Computed values

Task: estimate the r2SCAN-L result for monoclinic ordered Sc2P0.5As0.5Bi in P2/m, No. 10 (+3.6% shear strain between [010] and [001]).
Answer: density of states within about 0.2 eV of the Fermi level 0.240 states/eV per atom

Task: estimate the PBEsol result for K2CdSiTe4 in I-42m.
Answer: formation energy -0.59 eV per atom